{"formula": "Zn3Al2S5Se", "sg": "R3", "xc": "r2SCAN", "lattice constant a [Å]": 6.637, "lattice parameter c [Å]": 18.38, "volumetric mass density [g cm⁻³]": 3.477, "average nearest-neighbor distance ⟨d_NN⟩ [Å]": 2.298, "shortest S–X distance (X in the first shell) [Å]": 2.263, "distance from S to its farthest first-shell neighbor [Å]": 2.395}
{"formula": "GaSiSr2", "sg": "C2", "xc": "r2SCAN", "calculated band gap E_g [eV]": 0.00}
{"formula": "LaC3O6H3", "sg": "R3m", "xc": "PBEsol", "static dielectric constant ε_0": 7.8}
{"formula": "BiInSb2S6", "sg": "Imm2", "xc": "HSE06", "ΔE_f [eV per atom]": 0.05}
{"formula": "Ga3InO6", "sg": "R-3", "xc": "r2SCAN", "ΔE_f [eV per atom]": -1.92}
{"formula": "P3SiZr2", "sg": "P-4m2", "xc": "MACE-MPA-0 (machine-learned potential)", "softest optical mode frequency at q = 0 (negative if unstable) [cm⁻¹]": 117.8}
{"formula": "Na2BaSrAs2", "sg": "P-4m2", "xc": "PBEsol", "second-order elastic constant C13 [GPa]": 16.26, "second-order elastic constant C33 [GPa]": 56.45, "second-order elastic constant C44 [GPa]": 10.04, "Poisson's ratio (Voigt–Reuss–Hill average)": 0.300, "polycrystalline longitudinal elastic wave velocity v_l [km/s]": 3.638, "polycrystalline transverse sound velocity [km/s]": 1.945}
{"formula": "As2BaPt2Sr", "sg": "P-3m1", "xc": "LDA", "calculated band gap E_g [eV]": 0.00}
{"formula": "Ag3Zn", "sg": "Pmmm", "case": "on the lattice of MgAg3", "xc": "HSE06", "calculated band gap E_g [eV]": 0.00}
{"formula": "stannite-type copper manganese tin selenide", "case": "+2% biaxial strain in the (001) plane", "xc": "PBEsol+DMFT", "maximum long-time d-shell magnetic moment in the paramagnetic phase [μ_B]": 4.499, "largest instantaneous d-electron local moment [μ_B]": 4.543}
{"formula": "bismuth oxyselenide (Bi2O2Se)", "sg": "I4/mmm", "xc": "optB88-vdW", "calculated smallest direct gap [eV]": 1.220}
{"formula": "Ge5PbSi2", "sg": "Pmm2", "xc": "r²SCAN-L", "N(E) within ~0.2 eV of E_F [states/eV per atom]": 0.019}
{"formula": "HfN4TiZr2", "sg": "P3m1", "xc": "PET-OMat-S (machine-learned potential)", "second-order elastic constant C44 [GPa]": 96.00, "Poisson's ratio (Voigt–Reuss–Hill average)": 0.264, "polycrystalline longitudinal elastic wave velocity v_l [km/s]": 6.959, "polycrystalline transverse sound velocity [km/s]": 3.939, "Debye temperature derived from elastic moduli [K]": 578.8}
{"formula": "Hg2SSe4Zn3", "sg": "R3m", "xc": "HSE06", "calculated smallest direct gap [eV]": 0.818, "harmonic mean of the directional hole effective masses [m0]": 0.266}
{"formula": "NbTa4V2", "sg": "Cmmm", "xc": "PET-OMAD-S (machine-learned potential)", "ΔE_f [eV per atom]": 0.03}
{"formula": "Au5Li", "sg": "P4/mmm", "xc": "SOGGA", "ΔE_f [eV per atom]": -0.15}